Compound & Symmetry & Case & Theory & Remark & Result & lab value \\
\hline
MnMoRh₂ & P4/mmm & - & PBEsol & not the ground state & density of states within about 0.4 eV of the Fermi level 0.991 states/eV per atom; spin polarisation near the Fermi level 12.00 %; shear modulus (Hill average) 117.3 GPa; Young's modulus (Hill average) 296.8 GPa; elastic constant C11 384.0 GPa; elastic constant C12 37.03 GPa & - \\
LaZnSi₂ & P2₁/m & - & PBEsol & - & density of states within about 0.2 eV of the Fermi level 0.359 states/eV per atom & - \\
LiAgSc₂Se₄ & I4̄ & - & PBEsol & - & volume 26 Å³ per atom & - \\
BaLa₂SnO₆ & R3̄ & - & PBEsol & - & elastic Debye temperature 327.6 K & - \\
defect chalcopyrite HgGa2Se4 & I-4 & +1% uniaxial strain along [001] & HSE06@PBE & - & computed band gap 1.8 eV & unstrained HgGa2Se4 (I-4): band gap 1.95 eV (single crystal, photoelectric measurements) \\
CoPdSi & P6₃/mmc & - & PBEsol & - & volume 12 Å³ per atom & - \\
FePt₆Au & I4/mmm & - & MACE-MPA-0 (machine-learned potential) & - & formation energy 0.0 eV per atom & - \\
PbSn₂HgTe₄ & Cmmm & - & PET-OMat-S (machine-learned potential) & - & volume 32 Å³ per atom & - \\